Computed values

Compound; Space group; System; Functional; Theoretical VBM–CBM gap [eV]; experimental value
Tl8Ga; C2/m; -; HSE06; 0.00; -
wurtz-stannite Ag2CdGeS4; -; -; LC-ωPBE; 6.81; Ag2CdGeS4 (orthorhombic): band gap 2.32 eV
Pb3Sn2STe4; R3m; (11-20) surface, 6.7 Å film; HSE06; 0.81; -
TiIrAu; -; (100) thin film, about 13 Å thick (on the ordered crystal's own axes), with Cu for the outermost Au; HSE06; 0.00; -
Ti2PdCu2; P4/nmm; -; HSEsol; 0.00; -
TaPt2Si3; -; (010) thin film, about 9 Å thick (on the ordered crystal's own axes); HSE06; 0.00; -
Hf2RuRh; Fm-3m; (110) surface, 9.1 Å film; BEEF-vdW; 0.00; -
ordered Cd0.75Zn0.25S0.75Te0.25; P3m1; (11-20) surface, 6.2 Å film; HISS; 3.00; -
ordered NbSe4I0.5Cl0.5; P1; -; LDA; 0.00; -
YScPt; P-62m; -; r2SCAN+SOC; 0.00; -
ScAsTe; Pnma; (010) surface, 3.9 Å film; PBEsol; 0.00; -
Cu2ZnAl2; Pmmn; -; TM; 0.00; -
AuCrTe2; R-3m; (10-10) surface, 4.6 Å film; HSE06; 0.00; -
Hf2ZnC; P63/mmc; (10-10) surface, 8.4 Å film; HSE06; 0.00; -
ZrMoN2; P31m; (10-10) surface, 6.0 Å film; HISS; 0.25; -
ordered MgS0.5Se0.5; I-42d; (110) surface, 12.3 Å film; HSE06; 3.91; -
HfZrCSi; P4/mmm; (110) surface, 12.5 Å film; r2SCAN; 0.00; -
Mg2NbIr; F-43m; (110) surface, 18.0 Å film; HSE06; 0.00; -
ordered Ba0.8Ca0.2Te; R-3m; (11-20) surface, 9.6 Å film; HISS; 2.53; -
zinc(II) selenide; Cmc21; -; r2SCAN; 1.92; ZnSe (zincblende, F-43m): band gap 2.67 eV
Hf2ZrIrAu2Al3; Amm2; (010) surface, 5.8 Å film; HSE06; 0.00; -
CaMgLa2; P4mm; -; BEEF-vdW; 0.00; -
CsK2Br3; Immm; -; HISS; 5.92; -
Ti3Au5; P4/mmm; -; HISS; 0.00; -
Cu2SiSeTe2; Cmc21; (110) surface, 12.1 Å film; PBEsol; 0.16; -
Cu3Sn; P63/mmc; (10-10) surface, 4.8 Å film; HISS; 0.00; bulk Cu3Sn (phase not stated): band gap 0 eV (a metal, no gap)
LaY5As6; C2/m; -; AM05; 0.00; -
hexagonal close-packed nickel; -; (11-20) surface, 4.9 Å film; LDA; 0.00; bulk Ni (Fm-3m): band gap 0 eV (a metal, no gap)
PbCdBr2I2; C2/m; freestanding sheet, 1 layer; r2SCAN+D3(BJ); 3.06; -
MoIr5Al4; P4/mmm; -; r2SCAN+D3(BJ)+SOC; 0.00; -
V2MoGe6; C222; -; r2SCAN; 0.00; -
Ti2VSi2Ge; Cmmm; (010) surface, 6.4 Å film; optB88-vdW; 0.00; -